Calculated properties

the aqueous cleavage of the Si-As bond of SiF3-AsH2 (a cluster model of arsenic-doped silicon) by HF, 3 further explicit waters, etchant at 1 mol/L, associative path / PBE0-D3(BJ)/SMD//B3LYP-D4 (remark: this method missed its lab check; a structure keeps a stray imaginary mode) / relative free energy of the product complex (PC) at 25 °C, with the sum of the isolated reactants set to zero -57.0 kJ mol⁻¹
amorphous InGaZnO_x (In/Ga/Zn molar ratio 2/1/2), In atom (neighbours O at 2.07, 2.10 and 2.14 Å; nearest metal Zn at 3.24 Å; 1.65 Å from the defect) with the most spin in its sphere at an O vacancy with one H 3.3 Å away (charge 0; as H on metal; the missing O was bonded to 1 In, 1 Ga and 1 Zn; the metals nearest to the vacant site are In at 1.7 Å, Zn at 2.1 Å, In at 2.2 Å, Ga at 3.4 Å and In at 3.5 Å) / r2SCAN (remark: not checked against measurements; a learned potential made the glass; this method's Ga and In couplings were 30 to 70% too small in two measured radicals; the isotropic part lacks core polarization; this form is never the stable one in HSE06) / isotropic hyperfine parameter a for In-115 4055 MHz / ¹¹⁵In A-tensor principal value (smallest by absolute value) 3958 MHz / ¹¹⁵In HFCC (intermediate-magnitude principal component) 3963 MHz / A_max(¹¹⁵In) (hyperfine principal value of largest magnitude) 4243 MHz
silicon-I, Co–Zn complex (Co_i–Zn_Si), net spin moment: 0 μB for charge +1, 1 μB for charge 0 / r2SCAN + one-dimensional multiphonon theory with HSE06 coupling (remark: the spin is unsure; may be a broken-symmetry spin state; the carrier changes its orbital on the way; one charge would lose its carrier to a band; from an extrapolated curve; such values missed their lab check badly, and real capture can be far faster) / hole capture cross section by direct multiphonon emission at room temperature for the defect in charge state 0 6.1e-17 cm²
polar o-phase (Pca21) Hf0.5Zr0.5O2(001) with RuAl(110) top and bottom contacts shorted together, 8 cation planes thick, ordered alloy, CsCl-type RuAl strained to fit the film, abrupt single-domain model, polarization counted from cubic fluorite, with 1/2 O added and 1/2 H added for each outermost cation at its top interface, polarized away from the top interface, planes counted from the interface that the polarization points away from / r2SCAN+rVV10 (remark: not checked against measurements) / polar cation–anion offset (out of plane, cation plane no. 1) 0.31 angstrom / polar cation–anion offset (out of plane, cation plane no. 2) 0.28 angstrom / polar cation–anion offset (out of plane, cation plane no. 3) 0.29 angstrom / polar cation–anion offset (out of plane, cation plane no. 4) 0.29 angstrom / polar cation–anion offset (out of plane, cation plane no. 5) 0.30 angstrom / polar cation–anion offset (out of plane, cation plane no. 6) 0.30 angstrom